Calculations on the bound I–vacancy pair, with the vacancy on the Si site, in Ni$_{3}$Si (No. 221) (nearest neighbors of I: 12 Ni) with r²SCAN yield a vibrational energy ħω of I in the fixed host (lowest of three modes) of 20 meV, a vibrational energy ħω of I in the fixed host (middle of three modes) of 20 meV and a vibrational energy ħω of I in the fixed host (highest of three modes) of 20 meV.